Calculated properties

compound & symmetry & case & method & remark & result \\
\hline
cubic barium magnesium molybdenum oxide Ba₂MgMoO₆ & Fm3̄m, #225 & Au_Mg center, 1/4 substitution & GGA-PBEsol & doubtful & total spin moment per cell 0.998 Bohr magnetons; max. atomic spin moment m_s 0.506 Bohr magnetons \\
Sr2MgPoO6 & C2/m & neutral Sr vacancy, 30-atom cell & r²SCAN & - & total spin moment per cell 2 Bohr magnetons; max. atomic spin moment m_s 0.283 Bohr magnetons \\
HfSn₄SSe₉ & - & nanosheet & DFT-LDA & doubtful & EA 5.85 eV \\
orthorhombic CsRbMgMnF₆ & Pmmm, #47 & - & SevenNet-0+D3(BJ) (machine-learned potential) & - & incompressibility 61 GPa \\
rhombohedral intermetallic BaPdNiGa & R3m, #160 & (112̄0) slab, 4.3-Å-thick slab & vdW-DF-cx & doubtful & near-Fermi-level density of states (DOS, window half-width ≈ 0.2 eV) 0.788 states/eV per atom \\
orthorhombic cadmium mercury telluride Cd₂HgTe₃ & Pmn2₁, #31 & (100) slab, 9.2-Å-thick slab & sX-LDA & - & ionization energy 5.73 eV \\
orthorhombic TaMoS₂Se₂ & Pmc2₁, #26 & V_S× center (next to 1 Mo and 2 Ta), relative to the pure elements, supercell of 24 atoms & optB88-vdW & doubtful: it includes the strain energy of another functional's geometry & formation enthalpy 3.34 eV \\
monoclinic MgAl₂Se₃S & Cm, #8 & - & GGA-PBEsol & - & speed of sound (shear waves, polycrystal) 2.316 km/s; Debye temperature Θ_D from the average sound velocity 267.3 K \\
tetragonal Cs₂SnCl₄Br₂ & I4/mmm, #139 & (100) slab, 7.5-Å-thick slab & HSEsol & - & calculated bandgap energy 3.73 eV \\
Y2SnC & R-3m & neutral Sn vacancy, 28-atom cell & DFT-LDA & - & near-Fermi-level density of states (DOS, window half-width ≈ 0.4 eV) 0.363 states/eV per atom \\
orthorhombic intermetallic Nb₂WMo₄ & Fmm2, #42 & (100) slab, 4.7-Å-thick slab & r²SCAN & - & work function 3.87 eV \\
B2Al8P2SbAs7 & Pm & - & DFT-LDA & doubtful: it includes the strain energy of another functional's geometry & mixing energy relative to BAl₄PSb₄ and BAl₄PAs₄ in the R3m structure 26.28 meV/atom \\
rhombohedral ordered In₀.₅Al₀.₅As₀.₅Sb₀.₅ & R3m, #160 & Cd_In center (next to 1 As and 3 Sb), 1/8 substitution & r²SCAN & doubtful: the moment doesn't fit the electron count, so bands are partly filled on this k-mesh & total spin moment per cell 0.564 Bohr magnetons; max. atomic spin moment m_s 0.068 Bohr magnetons \\
monoclinic intermetallic WIr₃Co₂ & C2/m, #12 & - & PBEsol+DMFT & - & largest long-lived d-shell local moment in the paramagnetic state 0.515 Bohr magnetons; maximum equal-time d-shell moment 1.565 Bohr magnetons; quasiparticle mass renormalisation 1.510 \\
tetragonal intermetallic FeCo₂Pt & P4mm, #99 & - & HSE & doubtful: it includes the strain energy of another functional's geometry & heat of formation -0.22 eV atom⁻¹ \\
tetragonal strontium iridium cobalt boride SrIrCoB₂ & I4̄m2, #119 & (100) slab, 3.7-Å-thick slab & HSE & doubtful & work function 4.57 eV \\
normal spinel MgGa₂O₄ & - & - & SevenNet-l3i5 (machine-learned potential) & - & V/N 10.8 Å^3/atom \\
Fe14CoSi & Cmmm & neutral Si-on-Fe antisite (site 3 of 6), 32-atom cell & r²SCAN & - & near-Fermi-level density of states (DOS, window half-width ≈ 0.4 eV) 0.519 states/eV per atom; degree of spin polarisation around E_F -32.62 %; total spin moment per cell 73.03 Bohr magnetons; max. atomic spin moment m_s 2.793 Bohr magnetons \\
nickel bismuth telluride Ni₃Bi₂Te₂ & - & (001)-oriented film, ca. 12 Å thick, in the ordered crystal's own setting, outermost Bi sites occupied by Sb & r²SCAN & - & near-Fermi-level density of states (DOS, window half-width ≈ 0.2 eV) 0.580 states/eV per atom \\
monoclinic NbNO & C2/m, #12 & - & GGA-PBEsol & - & hole conductivity effective mass (directional harmonic mean) 1.793 m_e \\
orthorhombic yttrium tungsten nitride YWN₃ & Cmcm, #63 & (001) slab, 12.0-Å-thick slab & GGA-PBEsol & - & ionization energy 6.48 eV \\
CuGeNO & Pmc21 & (110) surface, 8.4 Å film & r²SCAN & - & average nearest-neighbor distance 1.799 Å; z_max − z_min of the slab's atomic positions 6.593 Å; minimum atomic pair distance r_min 1.757 Å \\
monoclinic niobium vanadium oxide Nb₃VO₁₀ & Pm, #6 & - & rVV10 & - & heat of formation -2.73 eV atom⁻¹ \\
SrNiO3 & Pm-3m & - & MS-PBEl & doubtful & near-Fermi-level density of states (DOS, window half-width ≈ 0.4 eV) 0.840 states/eV per atom; max. atomic spin moment m_s 0.495 Bohr magnetons \\